Simulation summary

Task: estimate the ωB97X-D3(BJ) result for the product complex of the gas-phase ligand exchange Ni(acac)2 + AlH3 → NiH(acac) + AlH2(acac) (triplet; acac: acetylacetonate).
Answer: Ni-Al distance (additional bond between the two reactants) 2.69 Å, Ni-Al Mayer bond order (additional bond between the two reactants) 0.25, Ni-H distance (additional bond between the two reactants) 1.69 Å, Ni-H Mayer bond order (additional bond between the two reactants) 0.42, O-Al distance (additional bond between the two reactants) 1.98 Å and O-Al Mayer bond order (additional bond between the two reactants) 0.39